Calculated properties

Al3Ga3As2PSb3 [P31c] by PBEsol0 (remark: doubtful: it includes the strain energy of another functional's geometry) → energy relative to the P31m order with 67% unlike pairs 0.867 meV/atom
Ga3LiNa2S3Se3 [P31m], ordered P31m structure with 33% unlike-atom pairs by DFT (PBE) → energy relative to the P31m order with 67% unlike pairs -4.277 meV/atom